DFT results

W (Im-3m), C migration by the interstitial mechanism, under 1 bar each of CH4 and H2, as if the solution stayed dilute and no compound formed by r²SCAN + harmonic transition-state theory (remark: this method missed its lab check on diffusivities) => log₁₀[Φ/(atoms m⁻¹ s⁻¹)] at 100 °C -34.2, log₁₀[Φ/(atoms m⁻¹ s⁻¹)] at 400 °C -6.6, log₁₀[Φ/(atoms m⁻¹ s⁻¹)] at 800 °C 6.5